Crystal, Symmetry, Theory, Mean Bader atomic volume of lanthanum [Å^3], Mean Bader atomic volume of iridium [Å^3], Mean Bader atomic volume of gold [Å^3]
La3IrAu, Pnma, r²SCAN, 25.9, 33.3, 37.5